{"compound": "rhombohedral Ir3O8Ru", "space_group": "#148", "method": "LDA", "electronic density of states near the Fermi level (within about 0.4 eV) [states/eV per atom]": 0.614}
{"compound": "tetragonal Cr2CuNi", "space_group": "#123", "method": "EV93", "electronic density of states near the Fermi level (within about 0.4 eV) [states/eV per atom]": 0.983, "maximum site-projected spin moment [μB]": 1.834}
{"compound": "LuAu3As2", "space_group": "C2/m", "method": "optPBE-vdW", "electronic density of states near the Fermi level (within about 0.4 eV) [states/eV per atom]": 0.229}
{"compound": "trigonal NiTi", "space_group": "#147", "system": "+2% biaxial strain in the (0001) plane, other dimensions held", "method": "PBEsol", "electronic density of states near the Fermi level (within about 0.4 eV) [states/eV per atom]": 1.250, "ΔE vs. the undeformed cell [meV per atom]": 11.50, "mean in-plane stress σ_∥ (positive = tensile) [GPa]": 6.674}
{"compound": "TiNb11", "space_group": "Immm", "method": "vdW-DF3-opt2", "electronic density of states near the Fermi level (within about 0.4 eV) [states/eV per atom]": 1.470}
{"compound": "MnFe15", "space_group": "Pm-3m", "method": "OFR2", "electronic density of states near the Fermi level (within about 0.4 eV) [states/eV per atom]": 0.856, "near-E_F spin polarization [%]": 36.35, "maximum site-projected spin moment [μB]": 2.457}
{"compound": "tetragonal FeNi9Ti2", "space_group": "#123", "method": "r2SCAN+rVV10", "electronic density of states near the Fermi level (within about 0.4 eV) [states/eV per atom]": 0.418, "near-E_F spin polarization [%]": -43.03, "maximum site-projected spin moment [μB]": 3.337}
{"compound": "monoclinic S8Sn2TaZr", "space_group": "#10", "method": "rev-vdW-DF2", "electronic density of states near the Fermi level (within about 0.4 eV) [states/eV per atom]": 0.230}